According to r2SCAN, ZnMg3S4 (P-43m) has a position of the strongest infrared absorption band of 341 cm-1, an IR intensity of the most intense mode of 1201 km/mol, a total intensity of the IR-active modes of 2859 km/mol and a maximum polar-mode LO frequency ω_LO of 423 cm-1.
According to r²SCAN+rVV10 and r²SCAN, MoOF4 (P21/c) has a position of the strongest infrared absorption band of 697 cm-1, an IR intensity of the most intense mode of 310 km/mol, a total intensity of the IR-active modes of 1767 km/mol and a maximum polar-mode LO frequency ω_LO of 1092 cm-1.
According to r2SCAN, Dy2(SO3)2(SO4)·2H2O (C2/c) has a position of the strongest infrared absorption band of 3512 cm-1, an IR intensity of the most intense mode of 2076 km/mol, a total intensity of the IR-active modes of 15362 km/mol and a maximum polar-mode LO frequency ω_LO of 3671 cm-1.
According to r2SCAN, AlLaO3 (I4/mcm) has a position of the strongest infrared absorption band of 424 cm-1, an IR intensity of the most intense mode of 1637 km/mol, a total intensity of the IR-active modes of 4663 km/mol and a maximum polar-mode LO frequency ω_LO of 729 cm-1.
At the r2SCAN level, La8O8Te3Se (P4/mmm) shows a position of the strongest infrared absorption band of 297 cm-1, an IR intensity of the most intense mode of 8767 km/mol, a total intensity of the IR-active modes of 17782 km/mol and a maximum polar-mode LO frequency ω_LO of 529 cm-1.
At the r2SCAN level, Hf2ON2 (I4/mmm) shows a position of the strongest infrared absorption band of 441 cm-1, an IR intensity of the most intense mode of 6322 km/mol, a total intensity of the IR-active modes of 8395 km/mol and a maximum polar-mode LO frequency ω_LO of 952 cm-1.
At the r2SCAN level, BaCu2SnS4 (C2) shows a position of the strongest infrared absorption band of 177 cm-1, an IR intensity of the most intense mode of 363 km/mol, a total intensity of the IR-active modes of 1628 km/mol and a maximum polar-mode LO frequency ω_LO of 376 cm-1.
According to r²SCAN+U and HSE06, CoCu2O3 (Pmmn) has a position of the strongest infrared absorption band of 463 cm-1, an IR intensity of the most intense mode of 1283 km/mol, a total intensity of the IR-active modes of 2963 km/mol and a maximum polar-mode LO frequency ω_LO of 634 cm-1.
According to r²SCAN+U and HSE06, FeYBa2O6 (Fm-3m) has a position of the strongest infrared absorption band of 504 cm-1, an IR intensity of the most intense mode of 5294 km/mol, a total intensity of the IR-active modes of 12526 km/mol and a maximum polar-mode LO frequency ω_LO of 667 cm-1.
At the r²SCAN+rVV10 and r²SCAN level, Pd3Cs2Se4 (Fmmm) shows a position of the strongest infrared absorption band of 231 cm-1, an IR intensity of the most intense mode of 71.0 km/mol, a total intensity of the IR-active modes of 321 km/mol and a maximum polar-mode LO frequency ω_LO of 249 cm-1.
At the r2SCAN level, SnTiO4 (Cm) shows a position of the strongest infrared absorption band of 357 cm-1, an IR intensity of the most intense mode of 1063 km/mol, a total intensity of the IR-active modes of 8445 km/mol and a maximum polar-mode LO frequency ω_LO of 811 cm-1.
According to r2SCAN, LaC6N9 (Cmcm) has a position of the strongest infrared absorption band of 2235 cm-1, an IR intensity of the most intense mode of 8105 km/mol, a total intensity of the IR-active modes of 12754 km/mol and a maximum polar-mode LO frequency ω_LO of 2340 cm-1.
At the r²SCAN+rVV10 and r²SCAN level, ScPSe2S2 (P-1) shows a position of the strongest infrared absorption band of 507 cm-1, an IR intensity of the most intense mode of 467 km/mol, a total intensity of the IR-active modes of 2056 km/mol and a maximum polar-mode LO frequency ω_LO of 555 cm-1.
According to r²SCAN+U and HSE06, Fe2Cu2Ge4O13 (P21/m) has a position of the strongest infrared absorption band of 705 cm-1, an IR intensity of the most intense mode of 2338 km/mol, a total intensity of the IR-active modes of 14141 km/mol and a maximum polar-mode LO frequency ω_LO of 1027 cm-1.
According to r2SCAN, La3BeInS7 (P63) has a position of the strongest infrared absorption band of 459 cm-1, an IR intensity of the most intense mode of 1054 km/mol, a total intensity of the IR-active modes of 6788 km/mol and a maximum polar-mode LO frequency ω_LO of 495 cm-1.
According to PBEsol+U, MoCuF6 (P-1) has a position of the strongest infrared absorption band of 522 cm-1, an IR intensity of the most intense mode of 786 km/mol, a total intensity of the IR-active modes of 2770 km/mol and a maximum polar-mode LO frequency ω_LO of 665 cm-1.